Calculated properties

* rearranged form of bare monoclinic HfO2(001), then modified (O replaced by 2 Cl: 5.7 per nm²), recoil ejection of HfCl4 from the surface, kick along the outward normal to the group HfCl4 as a whole with ligands that it shared with its neighbours, which has 1 Hf-O and 2 Cl-Hf bonds to the surface and whose Hf lies 1.98 Å below the highest atom, 1.06 nm² cell at 0 K, one trajectory after a recoil of 3.703 eV: r²SCAN molecular dynamics (remark: may be off, as the trajectory didn't conserve energy well) kinetic energy of the HfCl4 along the normal (at 497.03 fs) 0.49 eV, kinetic energy of the HfCl4 along the normal (at 590.02 fs) 0.46 eV